With MACE-MPA-0 (machine-learned potential), we obtain for orthorhombic ordered Sn₀.₁Ge₀.₃Si₀.₆ (Imm2) (+1.5% shear strain between [001] and [010]) a strain energy Es of 0.606 meV per atom and a tangential stress of 0.578 GPa.